DFT-HSE06 gives the C2 Hf3 (11-20) surface (space group R-3m) (slab thickness = 8.2 Å) a density of states within about 0.2 eV of the Fermi level of 0.418 states/eV per atom. DFT-r2SCAN gives a Ta atom occupying a Mo lattice site (TaMo) (site 3 of 3) in B2 Mo5 P1 (space group I4/mcm) (Ta doping level: 5%) a density of states within about 0.4 eV of the Fermi level of 0.599 states/eV per atom. HISS gives an isolated sheet of ordered In₀.₅Al₀.₅Cl₃ a calculated widest gap near the Fermi level of 6.119 eV and a calculated gap between filled and empty levels of 6.119 eV. HSE06+D3(BJ) gives a neutral vacant F site (VF) (site 5 of 6) in Ba1 Bi2 F12 (space group P-1) (periodic cell with 30 atoms) a net spin moment of the cell of 1 μB and a largest spin moment on one atom of 0.223 μB. HISS gives a neutral vacant Te site (VTe) in a sheet of S1 Te1 W1 (periodic cell with 48 atoms) a calculated widest gap near the Fermi level of 1.528 eV and a calculated gap between filled and empty levels of 1.528 eV. DFT-r2SCAN predicts that In substituting for Si (9-fold site) in ScRh3Si7 (space group R-3c) (1 in 28) has a density of states within about 0.4 eV of the Fermi level of 0.103 states/eV per atom. DFT-r2SCAN predicts that the Ge4 Ni3 Pd4 Ti1 (001) surface (space group P-42m) (slab thickness = 19.2 Å) (remark: doubtful) has a work function of 4.6 eV. DFT-PBEsol gives a neutral vacant W site (VW) (site 3 of 3) in ordered W₀.₇₅Mo₀.₂₅Ru₃ (space group Pmm2) (vs. pure elements, 32 atoms/cell) a defect formation energy of 3.6 eV. DFT-r2SCAN gives an In atom occupying a Sn lattice site (InSn) in As1 Ni2 Sn1 (space group Pmmn) (1 in every 8 substituted) a lattice constant a of 3.758 Å, a lattice constant b of 5.050 Å, a lattice constant c of 6.493 Å, a mean distance from the doped site to its 6 nearest neighbours of 2.663 Å and a change in volume per atom of -0.021 %. optPBE-vdW predicts that the Ga2 Pd1 Pt1 Zr2 (11-20) surface (space group P-6m2) (slab thickness = 6.7 Å) (remark: doubtful: it includes the strain energy of another functional's geometry) has a surface energy of 1.8 J/m2. TM predicts that La3 O8 (space group P-31m) (remark: doubtful: it includes the strain energy of another functional's geometry) has an energy of formation of -1.5 eV/atom. DFT-HSE06 predicts that the As1 Ba1 F1 Hg1 (100) surface (space group P4/nmm) (slab thickness = 8.9 Å) has a calculated band gap of 1.3 eV. MEAM (force field) predicts that Al3 Fe2 (space group I4/mmm) has an elastic constant C11 of 99.35 GPa, an elastic constant C12 of 127.1 GPa, an elastic constant C13 of 105.7 GPa, an elastic constant C33 of 135.2 GPa and an elastic constant C44 of 61.45 GPa. DFT-PBEsol gives C6 Fe1 Mn2 N6 (space group P-31m) a lattice constant a of 5.859 Å and a lattice constant c of 6.460 Å. EV93 predicts that a neutral O vacancy (site 2 of 4) in ZrVSi2O7 (space group C2) (33-atom cell) has a calculated widest gap near the Fermi level of 0.540 eV and a calculated gap between filled and empty levels of 0.540 eV. DFT-PBEsol gives the cadmium(II) sulfide (11-20) surface (space group R3m) (slab thickness = 8.2 Å) a surface energy of 0.4 J/m2.